Computed values

W6Mo (R-3), (21-31) surface
functional: r2SCAN
work function: 4.8 eV

hexagonal YTaB4 (P6/mmm)
functional: Eliashberg theory (on r2SCAN's linear response, with PBEsol's spin-orbit correction)
Sommerfeld coefficient γ in r2SCAN, with any correction for spin-orbit coupling: 2.48 mJ/(mol K²)
superconducting temperature by anisotropic Eliashberg theory in r2SCAN, with any correction for spin-orbit coupling: 0.0 K
electron-phonon coupling λ: 0.21
superconducting temperature by isotropic Eliashberg theory in r2SCAN, with any correction for spin-orbit coupling: 0.0 K
product of λ and the phonons' mean square energy in r2SCAN, with any correction for spin-orbit coupling: 669 meV²
logarithmic mean energy of the phonons that couple: 39.5 meV

orthorhombic Dy2(SeO4)3 (Pbcn)
functional: HSE06
electronic permittivity: 2.43
lowest optical vibration at Γ: -21 cm⁻¹
highest vibration at Γ, with the longitudinal shift: 1040 cm⁻¹

InSiS3 (R-3)
functional: optB86b-vdW
volume: 22 Å³/atom

monoclinic NaTaN2 (Cm)
functional: HSE06
calculated least direct gap: 3.01 eV
calculated band gap with spin-orbit coupling: 2.33 eV
density: 8.10 g/cm³
energy above competing phases: -160 meV/atom

orthorhombic HfSnO4 (Cmmm)
functional: HSEsol
calculated least direct gap: 4.20 eV
density: 8.27 g/cm³
energy above competing phases: 35 meV/atom

stannite-type copper cadmium tin selenide
functional: r2SCAN+rVV10
density: 5.79 g/cm³
energy above competing phases: 9 meV/atom
cohesive energy: 3.42 eV/atom
states at Fermi level: 0.00 per eV per atom
experiment: density = 5.77 g/cm³ (tetragonal, calculated from lattice parameters, X-ray)

tetragonal Ba3Lu2O6 (I4/mmm)
functional: r2SCANh
energy of formation: -3.3 eV/atom

tetragonal YZr2N3 (I4/mmm)
functional: r2SCAN
density: 6.77 g/cm³
energy above competing phases: 46 meV/atom
cohesive energy: 6.89 eV/atom
states at Fermi level: 0.25 per eV per atom

orthorhombic cadmium manganite (Fddd)
functional: r2SCAN+U
net moment: 0.0 μB/atom

rhombohedral KGdTe2 (R-3m)
functional: Boltzmann equation in r2SCAN
share of the lattice thermal conductivity that is tunnelling between modes at 300 K by the Boltzmann equation in r2SCAN: 2.95 %
mean width of the phonons, as a share of their frequency, at 300 K by the Boltzmann equation in r2SCAN: 1.47 %

Mn3Ga2Al (P4/mmm)
functional: PBEsol
phonon-limited resistivity at 300 K along the best direction: 16.58 μΩ cm
size of the mean spin polarisation of a current that phonons alone scatter: 0.00 %
largest spin polarisation along any direction of a current that phonons alone scatter: 0.00 %

cubic TiV3N4 (Pm-3m)
functional: r2SCAN, from the Fermi surface
mean plasma frequency: 2.42 eV

Pt2SeS (P-4m2)
functional: r2SCAN
shear modulus: 30 GPa
Young's modulus: 82 GPa

orthorhombic V3GaN (Cmcm)
functional: r2SCAN
density: 6.64 g/cm³
energy above competing phases: 4 meV/atom
cohesive energy: 5.10 eV/atom
states at Fermi level: 0.49 per eV per atom

Ag2HgSiSeS3 (Cm)
functional: r2SCANh
energy of formation: -0.4 eV/atom

B20 RuGe (P213)
functional: r2SCAN, without spin-orbit coupling, averaged at 300 K, over all directions
mean hole mass: 1.966 mₑ

monoclinic Li4Co3Ti3Sb2O16 (Cm)
functional: r2SCAN+U+rVV10
density: 4.81 g/cm³
energy above competing phases: 37 meV/atom

monoclinic BaCaAlF7 (P2/c)
functional: HSE06
calculated band gap: 9.5 eV

rhombohedral GaZr4Se8 (R-3m)
functional: r2SCAN+rVV10
density: 5.31 g/cm³
energy above competing phases: 42 meV/atom
cohesive energy: 5.15 eV/atom
states at Fermi level: 0.33 per eV per atom

monoclinic Bi2ZnF8 (C2/m)
functional: a photodiode's simulation (drift-diffusion, with HSE06's gap and AMSET on r2SCAN's bands)
quantum efficiency at 193 nm: 100 %

Mg4In3 (Immm), (001) surface
functional: r2SCAN
surface energy: 0.6 J/m2

Mn6RuRh (P4/mmm), j: 0.67, double counting: fixed, bands: r2scan, kelvin: 600
functional: r2SCAN+DMFT at 600 K with J = 0.67 eV and a fixed double counting, paramagnetic, with an assumed rate for phonons
paramagnet's resistivity at 600 K by DMFT: 81 μΩ cm
paramagnet's Seebeck coefficient at 600 K by DMFT: 0.0 μV/K

orthorhombic CaTi2O4 (Cmcm)
functional: r2SCAN+U
largest atomic moment: 0.64 μB
magnetisation: 0.00 T
lead of parallel spins over the best other order: -112 meV per magnetic atom